Simulation summary

With PBEsol, we obtain for tetragonal CoMnLaP2 (space group I-4m2) a calculated band gap Eg of 0.00 eV.

With r²SCAN, we obtain for orthorhombic Mg4Te2SSe (space group Pmm2) a static dielectric constant κ of 7.1.

With r²SCAN, we obtain for tetragonal ordered Ba0.75Sr0.25 (space group P4/mmm) an average band velocity magnitude at EF of 2.757 10⁵ m/s, a direction-averaged ωp of 2.270 eV, an ωp (basal plane) of 2.339 eV, a c-axis unscreened plasma energy of 2.124 eV, a mean ρ0 × λ over crystal directions of 33.17 10⁻¹⁶ Ω m² and a ρλ figure of merit for basal-plane transport of 31.19 10⁻¹⁶ Ω m².

Calculations on B19 MoRh (space group Pmma) (+2.4% uniaxial strain along [010]) with PBEsol yield a min. optical phonon freq. at Γ (imag. as negative) of 77.15 1/cm.